First-principles data

hafnium oxide (HfO₂) (Pca2₁), pair made of Y replacing Hf and interstitial H (Y_Hf–Hᵢ), charge-state-specific ground-state geometry / HSE06 (remark: not checked against measurements) / hydrostatic strain-induced shift in formation energy for charge state q = 0 at ΔV/V = -1.5%: 165 meV / hydrostatic strain-induced shift in formation energy for charge state q = 0 at ΔV/V = +1.5%: -160 meV / change in defect formation energy at -2% biaxial strain in the (001) plane for charge state 0: 293 meV / change in defect formation energy at +2% biaxial strain in the (001) plane for charge state 0: -254 meV / formation energy relative to the unstrained crystal at -1% strain under [100] uniaxial stress, defect charge 0: 42 meV / formation energy relative to the unstrained crystal at +1% strain under [100] uniaxial stress, defect charge 0: -36 meV
OH-terminated α-cristobalite SiO₂(101) with 4.9 OH nm⁻² as single silanols, reaction O-SiH3* + Me2NNH2 → O-SiH2(NHNMe2)* + H2 (co-reactant's ligand exchange; following O-H* + SiH3(NiPr2) → O-SiH3* + HNiPr2; the grafted Si is bonded to one O of the surface), slab area 1.63 nm² per cell / r²SCAN+rVV10 / theoretical band gap of the thin slab before the reaction step (surface states included): 6.60 eV / theoretical transition-state bandgap of the thin slab with surface states included: 5.05 eV / theoretical post-reaction bandgap of the thin slab with surface states included and any volatile product desorbed: 4.61 eV
carbon (C) (Fd-3m), pair made of a substitutional As dopant and a C interstitial (As_C–Cᵢ), charge +2, C1 but nearly Cs symmetry, local vibrational mode: the highest of 3 found about its light atoms, mainly a stretch of C-C / HSE06 at r²SCAN's lattice / harmonic frequency: 1870 cm^-1
otherwise H-covered Si(110), band of the wag of AsH2 bonded to Ge (mixed with the bend of GeH bonded to Ge and two Si; rock of AsH2 bonded to Ge; one mode per cell) at the reacting site after the step AsH3(g) → AsH2* + H* (at two bonded surface atoms (bare Ge and bare Ge)), 1.3 nm² cell / GGA-PBEsol (remark: not checked against measurements; the product may have lower forms) / surface-normal component of the infrared intensity per cell: 0.0 km/mol